Computed values

## PuPdCuO6 [P-1, #2]
r²SCAN+U results
depth of the opposite-spin VBM below the overall VBM: 0.36 eV
opposite-spin CBM relative to the overall CBM: 0.35 eV

## langasite-type Pb3Mn3TeO14P2
r²SCAN+U results
depth of the opposite-spin VBM below the overall VBM: 0.21 eV
opposite-spin CBM relative to the overall CBM: 0.01 eV

## GaCuRbF6 [C2, #5]
r²SCAN+U results
depth of the opposite-spin VBM below the overall VBM: 0.57 eV
opposite-spin CBM relative to the overall CBM: 2.39 eV

## Mn5V(PO4)6 [P1]
r²SCAN+U results
depth of the opposite-spin VBM below the overall VBM: 0.05 eV
opposite-spin CBM relative to the overall CBM: 0.47 eV

## Rb2KPuF6 [P21/c]
r²SCAN+U results
depth of the opposite-spin VBM below the overall VBM: 4.41 eV
opposite-spin CBM relative to the overall CBM: 0.29 eV

## SnMnTeO6 [P321, #150]
r²SCAN+U results
depth of the opposite-spin VBM below the overall VBM: 0.21 eV
opposite-spin CBM relative to the overall CBM: 0.08 eV

## Mn3VSb2P6O24 [R3, #146]
r²SCAN+U results
depth of the opposite-spin VBM below the overall VBM: 0.04 eV
opposite-spin CBM relative to the overall CBM: 0.04 eV

## TiCe6Si2S14 [P3, #143]
r²SCAN results
depth of the opposite-spin VBM below the overall VBM: 1.72 eV
opposite-spin CBM relative to the overall CBM: 0.27 eV

## NpNaKBr6 [P-31c, #163]
r²SCAN+U results
depth of the opposite-spin VBM below the overall VBM: 0.26 eV
opposite-spin CBM relative to the overall CBM: 0.81 eV

## AmLi8O6 [R-3, #148]
r²SCAN results
depth of the opposite-spin VBM below the overall VBM: 1.93 eV
opposite-spin CBM relative to the overall CBM: 1.81 eV

## NiFe2P2O8 [P21/c, #14]
r²SCAN+U results
depth of the opposite-spin VBM below the overall VBM: 0.02 eV
opposite-spin CBM relative to the overall CBM: 0.56 eV

## MnMgNa2F6 [P21/c, #14]
r²SCAN+U results
depth of the opposite-spin VBM below the overall VBM: 3.10 eV
opposite-spin CBM relative to the overall CBM: 0.46 eV

## FeLi4P6O18 [P1, #1]
r²SCAN+U results
depth of the opposite-spin VBM below the overall VBM: 1.33 eV
opposite-spin CBM relative to the overall CBM: 0.40 eV

## TaGdCa2O6 [Pc, #7]
r²SCAN results
depth of the opposite-spin VBM below the overall VBM: 0.05 eV
opposite-spin CBM relative to the overall CBM: 0.27 eV

## Na3Tl3CrBr8 [C2/m]
r²SCAN+U+rVV10 results
depth of the opposite-spin VBM below the overall VBM: 0.85 eV
opposite-spin CBM relative to the overall CBM: 0.87 eV

## NpCs3O2Cl4 [C2/c, #15]
r²SCAN+U results
depth of the opposite-spin VBM below the overall VBM: 1.08 eV
opposite-spin CBM relative to the overall CBM: 0.18 eV